At the G0W0@ωB97X-D3(BJ)//ωB97X-D3(BJ) level, gaseous Ru(N2) (name: (dinitrogen)ruthenium) (remark: not checked against measurements) shows an ionization energy of occupied level 7, counted from the highest, degenerate levels grouped of 14.6 eV, an ionization energy of occupied level 8, counted from the highest, degenerate levels grouped of 15.2 eV, an ionization energy of occupied level 9, counted from the highest, degenerate levels grouped of 18.9 eV and an ionization energy of occupied level 10, counted from the highest, degenerate levels grouped of 33.1 eV. At the B3LYP-D4/C-PCM level, the intermediate in the aqueous cleavage of the Si-O bond of Si(OH)-O at a corner of the cube Si8O12, whose other corners bear H (a cluster model of SiO2) by water (helped by H3PO4) (3 further explicit waters, etchant at 1 mol/L, associative path; at this point: adduct) shows a silicon–oxygen separation along the bond to the leaving group of 1.808 Å. At the transition-state theory on rev-vdW-DF2//r2SCAN+rVV10 level, the reaction O-H* + Si2Cl6 → O-Si(SiCl3)Cl2* + HCl (first ligand exchange; SiCl3 = trichlorosilyl) on chlorinated α-Al2O3(0001) surface: 5.1 terminal Cl per nm², 5.1 bridging OH per nm² (in-plane supercell area of 1.37 nm²) (remark: r2SCAN+rVV10 missed its lab check on barriers) shows a log10 of the rate constant (s⁻¹) for reaction from the adsorbed state at 300 °C of -12.4 and a log10 of the rate constant (s⁻¹) for reaction from the adsorbed state at 400 °C of -8.8. According to PBEsol ΔSCF on r2SCAN+rVV10 geometries, a surface Ge atom (bonded to 2 Cl, Si and Ge; 2.1 Å below the adsorbate-free surface's top heavy atom) beside intact adsorbed O2 on Si0.5Ge0.5(100)-(2×1) with the dangling bond of every dimer atom saturated by one Cl (0.82 nm⁻² coverage) (remark: one random arrangement of the alloy; a 3p hole stands in for the 3d one; at best metastable, as a reacted form is lower; a bond of the surface opens; less sure, as electrons probably drifted into a level that the hole pulls down) has a Ge 3d5/2 binding energy (referenced to the vacuum level of the adsorbate-free surface, calibrated to one measured line) of 36.37 eV and a Ge 3d5/2 core-level shift with respect to the substrate line of 1.41 eV. According to r2SCAN ΔSCF on r2SCAN+rVV10 geometries, a surface Pt atom (bonded to 9 Pt, and to O of the adsorbate; 0.1 Å above the adsorbate-free surface's top heavy atom; one of 3 alike) beside adsorbed atomic O on clean Pt(111) (0.94 nm⁻² coverage) has a Pt 4f7/2 BE (vs. EF, one-point calibration to experiment) of 71.26 eV, a Pt 4f7/2 core-level shift with respect to the substrate line of 0.20 eV, a Pt 4f7/2 CLS in the initial-state approximation, relative to the substrate peak of 0.06 eV and a final-state contribution to the Pt 4f7/2 core-level shift relative to the substrate peak of 0.14 eV. At the LAK ΔSCF on r2SCAN geometries level, an O atom (neighbours Zn at 1.95 Å (which has 5 O), Ga at 1.95 Å (5 O), In at 2.06 Å (6 O); 2.4 Å from the defect) at interstitial H (charge -1; as H on metal; nearest metals Ga at 1.7 Å, In at 1.8 Å, Zn at 3.0 Å, In at 3.0 Å and Zn at 3.1 Å) in amorphous multicomponent oxide with In, Ga and Zn cations in a mole ratio of 2:1:2 (remark: not checked against measurements; a learned potential made the glass; usually not the lowest form at this charge; includes a lasting rearrangement of the glass; without the cell's charged background, about 0.2 eV higher per unit of positive charge) shows an O 1s chemical shift in binding energy, referenced to the average of all O sites in the defect-free film of -0.66 eV. According to r2SCAN+rVV10, Se-for-anion substituted Pca21 Hf0.5Zr0.5O2, 6.25% of the anion sites (σ = 0, Hf16Zr16O60Se4 SQS (one configuration), lowest path found for P reversal of 32 f.u., no constraint on the path) has a volume per cation at the transition state of 35.25 Å³ and a calculated band gap (at the transition state) of 2.2 eV. According to optB88-vdW//rev-vdW-DF2, the dissociation of adsorbed Rh(CH2CHCH2)(CO)2 into adsorbed Rh(CH2CHCH)(CO)2 and H on H-precovered Rh(111) (9.9 H atoms per nm²) (in-plane cell area 1.01 nm²) (remark: the same calculation in rev-vdW-DF2 missed its lab check on clean surfaces' barriers; the barrier may be too high, as the path starts above the reactants' lowest state) has a forward activation barrier from the adsorbed reactant of 1.35 eV, a transition-state energy referenced to the vapour-phase reactant of -1.69 eV and a transition-state destabilization relative to the clean surface, both energies referenced to the gas (positive = less stable) of 0.67 eV. At the HSE06 (relaxed in HSE06) level, Cl on O's site in amorphous In-Ga-Zn oxide (In:Ga:Zn = 4:2:3) (at an O site originally bonded to In at 2.10 Å, In at 2.11 Å, In at 2.18 Å) (remark: a learned potential made the glass; not checked against measurements; one site in one model; may include the glass's own relaxation; includes a lasting rearrangement of the glass) shows a (+/−) thermodynamic transition level below the conduction band edge of -0.88 eV. At the DFT-PBEsol level, Cu diffusion along the Σ5 (210)[001] symmetric tilt grain boundary in fcc Ir (remark: the same calculation in r2SCAN missed its lab check) shows an energy of Cu in the substitutional position above its ground-state configuration there of 0.00 eV, an energy of the Cu–vacancy complex on Ir sites above the most stable Cu configuration there of 1.25 eV and an energy penalty for Cu as an interstitial or interstitialcy relative to its most stable state there of 0.43 eV. At the r2SCAN molecular dynamics level, the recoil ejection of H from the surface of Si(100)-(2×1) with one OH and one H on each dimer, all OH on the same side of the dimer row (H coordinated to 1 Si of the surface and sitting 0.64 Å below the top atom, one run after a 3.692 eV kick straight out along the normal, lateral cell area 1.18 nm², 0 K) shows a sphere-integrated magnetic moment on the H after 2.14 fs of 0.00 μ_B, a sphere-integrated magnetic moment on the H after 4.92 fs of 0.00 μ_B, a sphere-integrated magnetic moment on the H after 9.04 fs of 0.32 μ_B and a sphere-integrated magnetic moment on the H after 14.85 fs of 0.35 μ_B. According to ωB97M-V//ωB97X-D3(BJ), the gas-phase reaction SiHFI2 + HF → SiF2I2 + H2 has a ΔHr(T = 298 K) of -130.3 kJ mol⁻¹, a ΔGr at 1 bar and 100 °C of -118.9 kJ mol⁻¹, a ΔGr at 1 bar and 200 °C of -116.1 kJ mol⁻¹, a ΔGr at 1 bar and 300 °C of -113.5 kJ mol⁻¹ and a ΔGr at 1 bar and 400 °C of -111.0 kJ mol⁻¹.